Computed values

r2SCAN run on glassy Ga2O3, O atom (bonded to 3 Ga; 3.04 Å from the defect) at an O vacancy (charge +2; the missing O was bonded to 4 Ga; nearest metals Ga at 1.9 Å, Ga at 2.1 Å, Ga at 2.4 Å, Ga at 2.6 Å and Ga at 3.1 Å) (remark: such values missed their lab check; a learned potential made the glass) finished: electric quadrupole coupling constant C_Q of the O-17 nucleus = 5.83 MHz, asymmetry parameter η of the electric field gradient tensor = 0.18
LAK on r2SCAN geometries run on glassy In2O3, O atom (bonded to 4 In; 3.58 Å from the defect) at an O vacancy holding one H (charge +1; as H on metal; the missing O was bonded to 3 In; nearest metals In at 2.3 Å, In at 2.7 Å, In at 2.8 Å, In at 2.8 Å and In at 3.6 Å) (remark: such values missed their lab check; a learned potential made the glass) finished: electric quadrupole coupling constant C_Q of the O-17 nucleus = -1.86 MHz
LAK on r2SCAN geometries run on a-InGaZnO4 at a low density of 5.53 g/cm³, O atom (bonded to 1 In and 1 Ga at 1.80 to 2.00 Å), quenched structure 6, no defects (remark: such values missed their lab check; a learned potential made the glass) finished: electric quadrupole coupling constant C_Q of the O-17 nucleus = 4.46 MHz
r2SCAN run on indium zinc oxide (amorphous, 1 In per 2 Zn), O atom (bonded to 1 In and 3 Zn; 2.97 Å from the defect) at an O vacancy (charge +2; the missing O was bonded to 1 In and 3 Zn; nearest metals In at 2.3 Å, Zn at 2.4 Å, Zn at 2.5 Å, Zn at 2.7 Å and Zn at 3.3 Å) (remark: such values missed their lab check; a learned potential made the glass; the sign means little, as η is near 1) finished: electric quadrupole coupling constant C_Q of the O-17 nucleus = 1.34 MHz, asymmetry parameter η of the electric field gradient tensor = 0.93
LAK on r2SCAN geometries run on amorphous mixed oxide of indium, gallium and zinc in the atomic proportions 10:1:1, O atom (bonded to 4 In at 2.10 to 2.32 Å), quenched structure 2, no defects (remark: such values missed their lab check; a learned potential made the glass) finished: electric quadrupole coupling constant C_Q of the O-17 nucleus = -0.99 MHz
r2SCAN run on amorphous mixed oxide of indium, gallium and zinc in the atomic proportions 2:1:1, O atom (bonded to 2 In, 1 Ga and 1 Zn at 1.94 to 2.32 Å), quenched structure 1, no defects (remark: such values missed their lab check; a learned potential made the glass) finished: electric quadrupole coupling constant C_Q of the O-17 nucleus = 2.37 MHz, asymmetry parameter η of the electric field gradient tensor = 0.56
HSE06 on r2SCAN geometries run on indium gallium oxide (amorphous, 3 In per 1 Ga), O atom (bonded to 3 In; 3.54 Å from the defect) at an O vacancy (charge 0; the missing O was bonded to 3 In and 1 Ga; nearest metals Ga at 1.6 Å, In at 1.9 Å, In at 2.4 Å, In at 2.5 Å and In at 3.7 Å) (remark: such values missed their lab check; a learned potential made the glass) finished: electric quadrupole coupling constant C_Q of the O-17 nucleus = 5.98 MHz
HSE06 on r2SCAN geometries run on amorphous mixed oxide of indium, gallium and zinc in the atomic proportions 3:2:1, O atom (bonded to 2 In and 1 Zn; 3.34 Å from the defect) at interstitial H (charge -1; as H on metal; nearest metals Zn at 1.8 Å, In at 1.9 Å, Ga at 2.9 Å, Zn at 3.1 Å and In at 3.1 Å) (remark: such values missed their lab check; a learned potential made the glass; usually not the lowest form at this charge) finished: electric quadrupole coupling constant C_Q of the O-17 nucleus = 5.36 MHz
r2SCAN run on gallium zinc oxide (amorphous, 1 Ga per 5 Zn), O atom (bonded to 2 Ga and 2 Zn at 1.86 to 2.06 Å), quenched structure 2, no defects (remark: such values missed their lab check; a learned potential made the glass) finished: electric quadrupole coupling constant C_Q of the O-17 nucleus = -2.09 MHz, asymmetry parameter η of the electric field gradient tensor = 0.29
LAK on r2SCAN geometries run on amorphous mixed oxide of indium, gallium and zinc in the atomic proportions 1:1:2, O atom (bonded to 2 In, 1 Ga and 1 Zn; 2.99 Å from the defect) at an O vacancy (charge +2; the missing O was bonded to 1 In, 1 Ga and 2 Zn; nearest metals Zn at 2.4 Å, Zn at 2.4 Å, Ga at 2.6 Å, Zn at 3.3 Å and Ga at 3.4 Å) (remark: such values missed their lab check; a learned potential made the glass; includes a lasting rearrangement of the glass) finished: electric quadrupole coupling constant C_Q of the O-17 nucleus = -3.46 MHz
r2SCAN run on amorphous mixed oxide of indium, gallium and zinc in the atomic proportions 2:2:1, O atom (bonded to 3 In and 1 Ga; 3.71 Å from the defect) at interstitial H (charge +1; as a hydroxyl; nearest metals Zn at 2.4 Å, Zn at 2.4 Å, In at 2.7 Å, In at 3.4 Å and Ga at 3.5 Å) (remark: such values missed their lab check; a learned potential made the glass) finished: electric quadrupole coupling constant C_Q of the O-17 nucleus = 1.19 MHz, asymmetry parameter η of the electric field gradient tensor = 0.64
LAK on r2SCAN geometries run on amorphous mixed oxide of indium, gallium and zinc in the atomic proportions 4:1:1, O atom (bonded to 2 In and 1 Ga; 1.84 Å from the defect) at an O vacancy holding two H (charge +2; as one H on metal and a hydroxyl; the missing O was bonded to 3 In and 1 Ga; nearest metals In at 2.2 Å, In at 2.2 Å, In at 2.3 Å, Ga at 2.4 Å and In at 3.1 Å) (remark: such values missed their lab check; a learned potential made the glass) finished: electric quadrupole coupling constant C_Q of the O-17 nucleus = 3.60 MHz
HSE06 on r2SCAN geometries run on amorphous mixed oxide of indium, gallium and zinc in the atomic proportions 1:3:6, O atom (bonded to 1 Ga and 2 Zn; 3.40 Å from the defect) at interstitial H (charge -1; as H on metal; nearest metals Zn at 1.7 Å, Zn at 1.7 Å, Zn at 2.9 Å, Ga at 3.0 Å and Zn at 3.3 Å) (remark: such values missed their lab check; a learned potential made the glass; usually not the lowest form at this charge; includes a lasting rearrangement of the glass; the sign means little, as η is near 1) finished: electric quadrupole coupling constant C_Q of the O-17 nucleus = -4.27 MHz
r2SCAN run on indium gallium oxide (amorphous, 1 In per 1 Ga), O atom (bonded to 1 In and 2 Ga; 3.42 Å from the defect) (the higher in coupling of 2 such) at interstitial H (charge +1; as a hydroxyl; nearest metals In at 2.6 Å, In at 2.7 Å, In at 2.7 Å, In at 3.0 Å and Ga at 3.0 Å) (remark: such values missed their lab check; a learned potential made the glass; includes a lasting rearrangement of the glass) finished: electric quadrupole coupling constant C_Q of the O-17 nucleus = 6.57 MHz, asymmetry parameter η of the electric field gradient tensor = 0.16
LAK on r2SCAN geometries run on amorphous In-Ga-Zn oxide (In:Ga:Zn = 3:1:1), O atom (bonded to 2 In, 1 Ga and 1 Zn; 3.92 Å from the defect) at interstitial H (charge -1; as H on metal; nearest metals In at 1.9 Å, In at 1.9 Å, Ga at 2.7 Å, Zn at 3.0 Å and Zn at 3.0 Å) (remark: such values missed their lab check; a learned potential made the glass; usually not the lowest form at this charge; includes a lasting rearrangement of the glass) finished: electric quadrupole coupling constant C_Q of the O-17 nucleus = 2.38 MHz
HSE06 on r2SCAN geometries run on gallium zinc oxide (amorphous, 2 Ga per 1 Zn), O atom (bonded to 2 Ga and 1 Zn; 2.34 Å from the defect) at an O vacancy holding one H (charge -1; as H on metal; the missing O was bonded to 3 Ga; nearest metals Ga at 1.9 Å, Ga at 1.9 Å, Ga at 2.3 Å, Zn at 3.2 Å and Ga at 3.3 Å) (remark: such values missed their lab check; a learned potential made the glass; metals trap two of the electrons, and in HSE06 such forms are almost never as stable as charge +1; the sign means little, as η is near 1) finished: electric quadrupole coupling constant C_Q of the O-17 nucleus = 4.12 MHz
HSE06 on r2SCAN geometries run on amorphous mixed oxide of indium, gallium and zinc in the atomic proportions 1:1:4, O atom (bonded to 2 In and 2 Zn; 3.22 Å from the defect) at an O vacancy holding one H (charge -1; as H on metal; the missing O was bonded to 1 Ga and 2 Zn; nearest metals Zn at 1.6 Å, Zn at 1.7 Å, Zn at 2.1 Å, Zn at 2.2 Å and Zn at 3.3 Å) (remark: such values missed their lab check; a learned potential made the glass; it may ionize in a larger cell; metals trap two of the electrons, and in HSE06 such forms are almost never as stable as charge +1; includes a lasting rearrangement of the glass) finished: electric quadrupole coupling constant C_Q of the O-17 nucleus = -3.34 MHz
LAK on r2SCAN geometries run on amorphous In-Ga-Zn oxide (In:Ga:Zn = 4:2:3), O atom (bonded to 2 In, 1 Ga and 1 Zn; to 2 In and 1 Ga without the defect; 3.63 Å from the defect) at interstitial H (charge -1; as a hydroxyl; nearest metals In at 2.6 Å, In at 2.7 Å, In at 3.0 Å, Zn at 3.0 Å and In at 3.2 Å) (remark: such values missed their lab check; a learned potential made the glass; metals trap two of the electrons, and in HSE06 such forms are almost never as stable as charge +1) finished: electric quadrupole coupling constant C_Q of the O-17 nucleus = 1.37 MHz
r2SCAN with semicore states run on amorphous mixed oxide of indium, gallium and zinc in the atomic proportions 3:1:2, O atom (bonded to 3 In and 1 Zn at 1.90 to 2.27 Å), quenched structure 6, no defects (remark: such values missed their lab check; a learned potential made the glass; the sign means little, as η is near 1) finished: electric quadrupole coupling constant C_Q of the O-17 nucleus = -1.53 MHz
LAK on r2SCAN geometries run on amorphous mixed oxide of indium, gallium and zinc in the atomic proportions 2:1:3, O atom (bonded to 1 In, 1 Ga and 1 Zn; to 2 In, 1 Ga and 1 Zn without the defect; 2.63 Å from the defect) at an O vacancy holding one H (charge -1; as H on metal; the missing O was bonded to 2 In, 1 Ga and 1 Zn; nearest metals In at 2.1 Å, Zn at 2.1 Å, Ga at 2.1 Å, In at 2.2 Å and Zn at 3.3 Å) (remark: such values missed their lab check; a learned potential made the glass; metals trap two of the electrons, and in HSE06 such forms are almost never as stable as charge +1; includes a lasting rearrangement of the glass; the sign means little, as η is near 1) finished: electric quadrupole coupling constant C_Q of the O-17 nucleus = 2.67 MHz
r2SCAN run on indium zinc oxide (amorphous, 1 In per 3 Zn), O atom (bonded to 1 In and 3 Zn at 1.91 to 2.08 Å), quenched structure 3, no defects (remark: such values missed their lab check; a learned potential made the glass; the sign means little, as η is near 1) finished: electric quadrupole coupling constant C_Q of the O-17 nucleus = -1.73 MHz, asymmetry parameter η of the electric field gradient tensor = 0.95
LAK on r2SCAN geometries run on amorphous mixed oxide of indium, gallium and zinc in the atomic proportions 5:1:6, O atom (bonded to 2 In and 2 Zn at 1.91 to 2.30 Å), quenched structure 2, no defects (remark: such values missed their lab check; a learned potential made the glass) finished: electric quadrupole coupling constant C_Q of the O-17 nucleus = 2.99 MHz
LAK on r2SCAN geometries run on gallium zinc oxide (amorphous, 5 Ga per 1 Zn), O atom (bonded to 3 Ga at 1.85 to 1.98 Å), quenched structure 1, no defects (remark: such values missed their lab check; a learned potential made the glass; the sign means little, as η is near 1) finished: electric quadrupole coupling constant C_Q of the O-17 nucleus = -3.98 MHz
HSE06 on r2SCAN geometries run on amorphous mixed oxide of indium, gallium and zinc in the atomic proportions 1:3:2, O atom (bonded to 1 In and 2 Ga; 2.95 Å from the defect) at interstitial H (charge +1; as a hydroxyl; nearest metals Zn at 2.4 Å, Zn at 2.5 Å, In at 2.6 Å, Zn at 2.7 Å and Zn at 3.0 Å) (remark: such values missed their lab check; a learned potential made the glass) finished: electric quadrupole coupling constant C_Q of the O-17 nucleus = 5.44 MHz
HSE06 on r2SCAN geometries run on amorphous mixed oxide of indium, gallium and zinc in the atomic proportions 1:2:1, O atom (bonded to 1 Ga and 2 Zn; 3.32 Å from the defect) at interstitial H (charge -1; as H on metal; nearest metals Ga at 1.7 Å, In at 2.1 Å, In at 2.4 Å, Zn at 2.8 Å and In at 3.0 Å) (remark: such values missed their lab check; a learned potential made the glass; usually not the lowest form at this charge; includes a lasting rearrangement of the glass) finished: electric quadrupole coupling constant C_Q of the O-17 nucleus = 5.31 MHz
LAK on r2SCAN geometries run on gallium zinc oxide (amorphous, 1 Ga per 1 Zn), O atom (bonded to 1 Ga and 2 Zn; 3.05 Å from the defect) at an O vacancy holding one H (charge -1; as H on metal; the missing O was bonded to 2 Ga and 2 Zn; nearest metals Ga at 1.3 Å, Zn at 1.8 Å, Zn at 2.1 Å, Zn at 3.2 Å and Zn at 3.4 Å) (remark: such values missed their lab check; a learned potential made the glass; metals trap two of the electrons, and in HSE06 such forms are almost never as stable as charge +1) finished: electric quadrupole coupling constant C_Q of the O-17 nucleus = 4.34 MHz